First-principles data

compound & symmetry & case & theory & remark & result & measured \\
\hline
tetragonal Na4AgAu & P4/mcc & - & r2SCAN+rVV10, from the optical spectrum & - & intraband plasma energy ħω_p 5.78 eV & - \\
CuPd3O4 & P2/m & - & r2SCAN+U & - & magnetic moment per atom 0.00 μB per atom & - \\
monoclinic Si17C18 & Cm & - & DD-RSH-CAM & - & computed band-gap energy 2.94 eV & - \\
CuRhTe2 & P-3m1 & - & phonons alone in r2SCAN, at 300 K & - & electronic mean free path ℓ at T = 300 K calculated with r²SCAN 6.5 nm & - \\
zircon-type YAsO4 & - & temperature: 300 & DFT-r2SCAN & - & κL,c(300 K) from DFT (r2SCAN) + phonon BTE 18.02 W/(m K) & - \\
tetragonal PdBe4 & I4/m & - & DFT-r2SCAN & - & volume per atom 9.4 Å^3/atom & - \\
rutile NbO2 & P4_2/mnm & - & DFT-r2SCAN & - & polarization-dependent reflectance difference (633 nm) 75 points; ⟨ε2^inter⟩ (λ = 800–2500 nm) 2.1; average C_abs/V of a small sphere in water (λ = 700–1350 nm) 14.3 μm² per μm³; average C_abs/V of a small sphere in water (λ = 400–700 nm) 24.3 μm² per μm³ & - \\
orthorhombic FeSbO4 & Cmmm & element: Fe & PBEsol+U+V & - & average U value from linear response theory 6.39 eV; metal–ligand Hubbard ⟨V⟩ (LR) 1.24 eV; d character of the VBM (PBEsol+U+V) 8 % & - \\
orthorhombic Ca2TaNbO4F2 & Pma2 & - & DFT-HSE06 & - & computed minimum vertical gap between the valence and conduction bands 2.23 eV & - \\
cubic BaZr4V6O15 & Im-3m & temperature: 300 & Boltzmann equation in PET-OMat, on a structure that the potential relaxed and DFT didn't & - & average phonon thermal conductivity at 300 K from Boltzmann transport with an ML potential 5.91 W/(m K); highest principal lattice thermal conductivity at 300 K from the Peierls–Boltzmann equation with a machine-learned force field 5.91 W/(m K); LTC in the most thermally resistive direction at 300 K from the phonon Boltzmann equation with MLIP force constants 5.91 W/(m K); κph anisotropy ratio (max/min, 300 K, MLFF + BTE) 1.00; isotopically pure mean κL at 300 K (MLIP, BTE) 5.96 W/(m K); MLIP-BTE average phonon linewidth normalized by frequency at 300 K 1.34 % & - \\
gamma-Cu3Sn & Fm-3m & - & DFT-r2SCAN & - & mass per unit volume 9.13 g/cm3; E_hull (compound itself excluded from the hull) 89 meV/atom; cohesive energy (E_coh) 3.65 eV atom⁻¹; DOS at EF 0.20 per eV per atom & Cu3Sn (orthorhombic Cu3Ti type, Pmmn): density 8.9 g/cm³ \\
tetragonal TiGe2O6 & P4_2/mnm & - & DFT-r2SCAN & - & formation enthalpy -2.29 eV atom⁻¹ & - \\
MgGa2SiAs4 & I-42m & - & DFT-HSE06 & - & volume per atom 23.2 Å^3/atom & - \\
monoclinic Ba6Y17InO32 & Pm & - & r2SCAN+rVV10 with independent particles and HSE06's gap, at 589 nm & - & birefringence Δn at 589 nm for a photon energy below the direct gap 0.047; index of refraction at λ = 589 nm (if hν is below the direct bandgap) 2.06 & - \\
rhombohedral NiGeO3 & R-3 & - & r2SCAN+U+rVV10 & - & magnetic moment per atom 0.00 μB per atom & - \\
orthorhombic KCr3S3 & Fmmm & - & r2SCAN, from the optical spectrum & - & intraband plasma energy ħω_p 2.14 eV & - \\
orthorhombic ZnTcO3 & Pca2_1 & temperature: 300 & Boltzmann equation in r2SCAN & without scattering by spins & mean phonon thermal conductivity at 300 K calculated with the r2SCAN functional 3.63 W/(m K); r2SCAN BTE phonon thermal conductivity κph in the direction of poorest heat conduction at 300 K 3.53 W/(m K); ratio of largest to smallest principal lattice thermal conductivity at 300 K from the phonon Boltzmann equation at the r²SCAN level 1.08 & - \\
trigonal Pt2TiO6 & P321 & - & r2SCAN+U & - & magnetic moment per atom 0.00 μB per atom & - \\
trigonal Sb2Se & P-3m1 & - & Meep, on r2SCAN+D4 & - & polarization extinction ratio (PER) of the wire grid at 193 nm 6.1 dB; transmission of the wire grid at 193 nm 21 % & - \\
hexagonal LuBO3 & P6_3/m & - & PBE0 & - & magnetic moment per atom 0.00 μB per atom & - \\
monoclinic K2TiOS2 & P2_1/c & - & r2SCAN+rVV10 & - & formation enthalpy -2.02 eV atom⁻¹ & - \\
TiNbS4 & P63/mmc & - & r2SCAN+rVV10 & - & G-modulus 32 GPa; modulus of elasticity 78 GPa & - \\
tetragonal LiIn2AsSe2 & I-4m2 & - & DFT-r2SCAN & - & formation enthalpy -0.82 eV atom⁻¹ & - \\
monoclinic Hf4Ru7As6 & P2_1/m & - & DFT-r2SCAN & - & bulk modulus K 188 GPa & - \\
monoclinic ZnBe7O8 & C2 & - & DFT-r2SCAN & - & formation enthalpy -2.76 eV atom⁻¹ & - \\
Ag2Cu4Ta2TeSe7 & Cm & - & Meep, on r2SCAN+rVV10 with the gap of HSE06 & - & polarization extinction ratio (PER) of the wire grid at 193 nm 41.2 dB; transmission of the wire grid at 193 nm 26 % & - \\
monoclinic Cs2LiAsO3 & P2_1/m & - & DFT-r2SCAN & - & formation enthalpy -1.77 eV atom⁻¹ & - \\
monoclinic Al2S3 & Cc & - & DFT-r2SCAN & - & formation enthalpy -1.24 eV atom⁻¹ & Al2S3 (P61): formation enthalpy -172.9 kcal/mol (298 K, combustion microbomb calorimetry) \\
orthorhombic K2Sn2O3 & Pmmn & - & r2SCAN+rVV10 & - & formation enthalpy -1.63 eV atom⁻¹ & - \\
rhombohedral Ge2SiAs & R-3m & - & r2SCAN+D4 & - & formation enthalpy 0.00 eV atom⁻¹ & - \\
CrFeB4 & Pmmn & - & DFT-r2SCAN & - & computed band-gap energy 0.00 eV & - \\
Sr3LaTi4N8 & P4mm & - & DFT-r2SCAN & - & volume per atom 14.4 Å^3/atom & - \\